Computed values

## VMoAlGe3 (Cm)
DFT-LDA results
remark: doubtful: it includes the strain energy of another functional's geometry
E_form: -0.2 eV per atom

## trigonal Cr2BiTe6 (chromium bismuth telluride) (P-31m)
DFT (PBEsol) results
E_form: -0.1 eV per atom

## Mn3Co2PtCu2 (Fmm2)
DFT (PBEsol) results
remark: doubtful
E_form: 0.1 eV per atom

## tetragonal Zr-Ni-Cu compound ZrNi2Cu (I4/mmm)
DFT (PBEsol) results
E_form: -0.3 eV per atom